Computed values

silanol-terminated SiO2 (α-cristobalite, (101) face) with 4.9 single ≡Si–OH sites per nm², Sb atom (in C4H9O2Sb; bonded to 2 O, and to O of the surface) of the adsorbed product of the step O-Sb(OEt)2* + H → O-Sb(OEt)(OCHMe)* + H2 (earlier: Sb(OEt)3 binds at O-H and loses OEt as EtOH), at a coverage of 0.61/nm²; PBEsol ΔSCF on r2SCAN+rVV10 geometries (remark: not checked against measurements; the product may have lower forms; less sure, as electrons probably drifted into a level that the hole pulls down); core-level Sb 3d5/2 binding-energy shift (relative to Sb bonded to 3 O in gaseous Sb(OEt)3) 0.14 eV